## Tl$_2$MnCl$_6$ (Fm$\bar{3}$m)
r2SCAN+U+rVV10 results
principal EFG component V$_{zz}$ at the Tl site: 0.00 ×10²¹ V/m²
principal EFG component V$_{zz}$ at the Mn site: -0.006 ×10²¹ V/m²
Mn quadrupolar asymmetry parameter η$_Q$: 0.00
abs(C$_Q$) for Mn: 0.051 MHz
position of the highest-frequency peak in the manganese NQR spectrum: 0.015 MHz
principal EFG component V$_{zz}$ at the Cl site: 18.1 ×10²¹ V/m²

## CaRhIrSn$_2$ (P4/nmm)
r2SCAN meta-GGA results
principal EFG component V$_{zz}$ at the Ca site: 1.05 ×10²¹ V/m²
Ca quadrupolar asymmetry parameter η$_Q$: 0.00
abs(C$_Q$) for Ca: 1.04 MHz
position of the highest-frequency peak in the calcium NQR spectrum: 0.222 MHz
principal EFG component V$_{zz}$ at the Rh site: 3.37 ×10²¹ V/m²
Rh quadrupolar asymmetry parameter η$_Q$: 0.00

## C-type praseodymium(III) oxide
r2SCAN meta-GGA results
principal EFG component V$_{zz}$ at the O site: 1.22 ×10²¹ V/m²
O quadrupolar asymmetry parameter η$_Q$: 0.83
abs(C$_Q$) for O: 0.757 MHz
position of the highest-frequency peak in the oxygen NQR spectrum: 0.206 MHz

## ScRh$_6$Ir (Fm$\bar{3}$m)
r2SCAN meta-GGA results
principal EFG component V$_{zz}$ at the Sc site: 0.00 ×10²¹ V/m²
principal EFG component V$_{zz}$ at the Rh site: -1.84 ×10²¹ V/m²
Rh quadrupolar asymmetry parameter η$_Q$: 0.74
principal EFG component V$_{zz}$ at the Ir site: 0.00 ×10²¹ V/m²

## Ca$_2$MgIr$_2$ (C2/c)
r2SCAN meta-GGA results
principal EFG component V$_{zz}$ at the Ca site: 3.18 ×10²¹ V/m²
Ca quadrupolar asymmetry parameter η$_Q$: 0.61
abs(C$_Q$) for Ca: 3.14 MHz
position of the highest-frequency peak in the calcium NQR spectrum: 0.647 MHz
principal EFG component V$_{zz}$ at the Mg site: -2.61 ×10²¹ V/m²
Mg quadrupolar asymmetry parameter η$_Q$: 0.45

## Mn2PS6 (P-31m)
r2SCAN+rVV10 results
principal EFG component V$_{zz}$ at the Mn site: 1.01 ×10²¹ V/m²
Mn quadrupolar asymmetry parameter η$_Q$: 0.00
abs(C$_Q$) for Mn: 8.07 MHz
position of the highest-frequency peak in the manganese NQR spectrum: 2.42 MHz
principal EFG component V$_{zz}$ at the P site: 0.105 ×10²¹ V/m²
P quadrupolar asymmetry parameter η$_Q$: 0.00

## ZrFeCo (Imma)
r2SCAN meta-GGA results
principal EFG component V$_{zz}$ at the Co site: -3.44 ×10²¹ V/m²
Co quadrupolar asymmetry parameter η$_Q$: 0.15
abs(C$_Q$) for Co: 34.9 MHz
position of the highest-frequency peak in the cobalt NQR spectrum: 7.47 MHz

## CoPt$_6$Cu (Fm$\bar{3}$m)
r2SCAN meta-GGA results
principal EFG component V$_{zz}$ at the Co site: 0.00 ×10²¹ V/m²
principal EFG component V$_{zz}$ at the Cu site: 0.00 ×10²¹ V/m²

## Y$_{12}$Ni$_6$Au (Im$\bar{3}$)
r2SCAN meta-GGA results
principal EFG component V$_{zz}$ at the Y site: -3.17 ×10²¹ V/m²
Y quadrupolar asymmetry parameter η$_Q$: 0.47
principal EFG component V$_{zz}$ at the Ni site: 5.74 ×10²¹ V/m²
Ni quadrupolar asymmetry parameter η$_Q$: 0.98
abs(C$_Q$) for Ni: 22.5 MHz
position of the highest-frequency peak in the nickel NQR spectrum: 12.9 MHz

## TiNbPdCu (P4mm)
r2SCAN meta-GGA results
principal EFG component V$_{zz}$ at the Cu site: -1.03 ×10²¹ V/m²
Cu quadrupolar asymmetry parameter η$_Q$: 0.00
abs(C$_Q$) for Cu: 5.49 MHz
position of the highest-frequency peak in the copper NQR spectrum: 2.74 MHz

## MgCd$_4$S$_5$ (R3m)
r2SCAN+rVV10 results
principal EFG component V$_{zz}$ at the Mg site: 0.012 ×10²¹ V/m²
Mg quadrupolar asymmetry parameter η$_Q$: 0.00
abs(C$_Q$) for Mg: 0.060 MHz
position of the highest-frequency peak in the magnesium NQR spectrum: 0.018 MHz

## Ba3YTe4 (Cmmm)
r2SCAN+rVV10 results
principal EFG component V$_{zz}$ at the Y site: -1.06 ×10²¹ V/m²
Y quadrupolar asymmetry parameter η$_Q$: 0.64

## Cs3Rb2CeF9 (P-3m1, no. 164)
r2SCAN meta-GGA results
principal EFG component V$_{zz}$ at the Rb site: -0.162 ×10²¹ V/m²
Rb quadrupolar asymmetry parameter η$_Q$: 0.00
abs(C$_Q$) for Rb: 0.524 MHz
position of the highest-frequency peak in the rubidium NQR spectrum: 0.262 MHz
principal EFG component V$_{zz}$ at the Ce site: -10.9 ×10²¹ V/m²
Ce quadrupolar asymmetry parameter η$_Q$: 0.00

## Y$_4$GaGeTe$_2$ (P2/m)
r2SCAN+rVV10 results
principal EFG component V$_{zz}$ at the Ga site: -7.26 ×10²¹ V/m²
Ga quadrupolar asymmetry parameter η$_Q$: 0.87
abs(C$_Q$) for Ga: 30.0 MHz
position of the highest-frequency peak in the gallium NQR spectrum: 16.8 MHz
principal EFG component V$_{zz}$ at the Ge site: 3.27 ×10²¹ V/m²
Ge quadrupolar asymmetry parameter η$_Q$: 0.26

## CsK2InBr6 (R3)
r2SCAN+rVV10 results
principal EFG component V$_{zz}$ at the Cs site: 3.93 ×10²¹ V/m²
Cs quadrupolar asymmetry parameter η$_Q$: 0.00
abs(C$_Q$) for Cs: 0.326 MHz
position of the highest-frequency peak in the cesium NQR spectrum: 0.070 MHz
principal EFG component V$_{zz}$ at the In site: -0.40 ×10²¹ V/m²
In quadrupolar asymmetry parameter η$_Q$: 0.00

## K$_3$Tl$_4$AgCl$_8$ (R$\bar{3}$m)
r2SCAN+rVV10 results
principal EFG component V$_{zz}$ at the K site: 0.68 ×10²¹ V/m²
K quadrupolar asymmetry parameter η$_Q$: 0.78
abs(C$_Q$) for K: 0.996 MHz
position of the highest-frequency peak in the potassium NQR spectrum: 0.545 MHz
principal EFG component V$_{zz}$ at the Ag site: -0.049 ×10²¹ V/m²
Ag quadrupolar asymmetry parameter η$_Q$: 0.51

## NaSrFe$_2$Cl$_8$ (C2/m)
r2SCAN+U+rVV10 results
principal EFG component V$_{zz}$ at the Na site: -0.43 ×10²¹ V/m²
Na quadrupolar asymmetry parameter η$_Q$: 0.19
abs(C$_Q$) for Na: 1.07 MHz
position of the highest-frequency peak in the sodium NQR spectrum: 0.540 MHz
principal EFG component V$_{zz}$ at the Sr site: -3.26 ×10²¹ V/m²
Sr quadrupolar asymmetry parameter η$_Q$: 0.41

## SrAg3As2 (C2/m)
r2SCAN meta-GGA results
principal EFG component V$_{zz}$ at the Sr site: -0.42 ×10²¹ V/m²
Sr quadrupolar asymmetry parameter η$_Q$: 0.19
abs(C$_Q$) for Sr: 3.13 MHz
position of the highest-frequency peak in the strontium NQR spectrum: 0.521 MHz

## Nb$_4$CoGe (P4/mcc)
r2SCAN meta-GGA results
principal EFG component V$_{zz}$ at the Nb site: 4.24 ×10²¹ V/m²
Nb quadrupolar asymmetry parameter η$_Q$: 0.47
abs(C$_Q$) for Nb: 32.8 MHz
position of the highest-frequency peak in the niobium NQR spectrum: 5.37 MHz
principal EFG component V$_{zz}$ at the Co site: 4.58 ×10²¹ V/m²
Co quadrupolar asymmetry parameter η$_Q$: 0.00

## In$_4$BiTe$_2$ (I4$_1$/amd)
r2SCAN+rVV10 results
principal EFG component V$_{zz}$ at the In site: -5.05 ×10²¹ V/m²
In quadrupolar asymmetry parameter η$_Q$: 0.71
abs(C$_Q$) for In: 94.2 MHz
position of the highest-frequency peak in the indium NQR spectrum: 15.0 MHz
principal EFG component V$_{zz}$ at the Bi site: -30.3 ×10²¹ V/m²
Bi quadrupolar asymmetry parameter η$_Q$: 0.00

## Rb$_2$RhO$_4$ (C2/m)
r2SCAN meta-GGA results
principal EFG component V$_{zz}$ at the Rh site: -12.7 ×10²¹ V/m²
Rh quadrupolar asymmetry parameter η$_Q$: 0.31

## La$_2$Zn$_5$Ge (Cmcm)
r2SCAN meta-GGA results
principal EFG component V$_{zz}$ at the Ge site: -5.15 ×10²¹ V/m²
Ge quadrupolar asymmetry parameter η$_Q$: 0.14
abs(C$_Q$) for Ge: 24.4 MHz
position of the highest-frequency peak in the germanium NQR spectrum: 4.06 MHz

## Na$_3$AcS$_3$ (R$\bar{3}$)
r2SCAN+rVV10 results
principal EFG component V$_{zz}$ at the S site: -1.30 ×10²¹ V/m²
S quadrupolar asymmetry parameter η$_Q$: 0.91
abs(C$_Q$) for S: 2.18 MHz
position of the highest-frequency peak in the sulfur NQR spectrum: 1.23 MHz

## TlBiSiS$_4$ (P2$_1$/c)
r2SCAN+rVV10 results
principal EFG component V$_{zz}$ at the Tl site: 6.65 ×10²¹ V/m²
Tl quadrupolar asymmetry parameter η$_Q$: 0.29
principal EFG component V$_{zz}$ at the Bi site: 9.58 ×10²¹ V/m²
Bi quadrupolar asymmetry parameter η$_Q$: 0.96
abs(C$_Q$) for Bi: 97.7 MHz
position of the highest-frequency peak in the bismuth NQR spectrum: 15.0 MHz